Simulation summary

| compound | system | theory | remark | result |
|---|---|---|---|---|
| 5-atom Sn cluster on β-Si3N4(10-10) with 4.5 NH2 and 4.5 NH per nm² | unreacted with the surface | r2SCAN+rVV10 | this method missed its lab check | ΔE(upright or heaped − flat-lying) -1.15 eV |
| bare Cu(111) surface | I atom (bonded to H, and to Cu of the surface) of intact adsorbed HI, coverage 1.14 per nm² | r2SCAN ΔSCF on r2SCAN+rVV10 geometries | not checked against measurements; at best metastable, as a reacted form is lower | I 3d5/2 binding energy shift relative to I bonded to H in gas-phase HI (work function of the adsorbate-free surface added) -1.88 eV; I 3d5/2 BE shift, initial-state part (adsorbate-free surface WF added, reference: I bonded to H in gas-phase HI) 1.50 eV; I 3d5/2 BE shift due to final-state effects, referenced to I bound to H in HI vapor (WF of the adsorbate-free surface added to the BE) -3.38 eV |
| AlF on Rh(100) | - | detailed balance with unit sticking on optB88-vdW//rev-vdW-DF2 | the same calculation in rev-vdW-DF2 missed its lab check on binding energies | common logarithm of the desorption rate coefficient k_des in s⁻¹ at 200 °C -21.1; common logarithm of the desorption rate coefficient k_des in s⁻¹ at 300 °C -14.7; common logarithm of the desorption rate coefficient k_des in s⁻¹ at 400 °C -10.2 |
| alpha-GaN | Fe replacing Ga paired with Ge replacing Ga, charge 0, spin 2, about C1 symmetry, nucleus: Fe with 4 N at 2.02 to 2.10 Å, part of the defect and with the most spin | hybrid DFT (HSE06) | - | spin density integrated over the atom's Voronoi cell 3.644 electrons; atomic s spin population ρs (PAW sphere) 0.022 electrons; p-orbital spin population in the atom's PAW sphere 0.064 electrons; Nd↑ − Nd↓ in the atom's PAW sphere 3.448 electrons |